{"formula": "Sc2Rh4Zn2B", "sg": "I4/mmm", "xc": "r2SCAN", "bulk modulus [GPa]": 166}